Calculated properties

crystal, system, theory, remark, result
Pb_Sn point defect in suspended monolayer 1T-SnS2, -, rev-vdW-DF2, one charge is never the lowest in HSE06 (negative U); such values missed their lab check, transition level above valence band (+2/+1) -0.21 eV; transition level below conduction band (+2/+1) 1.70 eV; transition level relative to the vacuum level (+2/+1) -7.16 eV; transition level above valence band (+1/0) -0.49 eV; transition level below conduction band (+1/0) 1.98 eV; transition level relative to the vacuum level (+1/0) -7.44 eV
"Mo (110), bare", "reaction MoO2Cl2 → MoOCl2* + O* at a full inhibitor layer of phenol (bound by phenol → C6H5O* + ½ H2; 2.6 per nm²), A = 1.54 nm² per cell", rev-vdW-DF2//r2SCAN+rVV10, not checked against measurements, reaction energy (from the separated reactants to the adsorbed products) -1.21 eV
an adlayer of CH3O on N/Ti-terminated TiN(100), 1.07 nm² cell, optB88-vdW//rev-vdW-DF2, "not checked against measurements; the surface itself rearranges; a forced packing, past saturation", "mean formation energy per adsorbate (12.1 per nm², against CH4(g), H2O(g) and H2(g)) 0.59 eV"
polar orthorhombic (Pca21) HfO2 with Mg on 3.12% of the cation sites and compensating vacancies on 1.56% of the O sites, "(001) film at 0% biaxial strain, one quasi-random Hf31MgO63 cell, uniform polarization reversal with the polar and spacer layers swapping roles", r²SCAN, the same calculation in r2SCAN+rVV10 missed its lab check; real films switch at far lower fields, intrinsic coercive field from the path's steepest slope (forward) 24.1 MV/cm; intrinsic coercive field from the path's steepest slope (backward) 27.2 MV/cm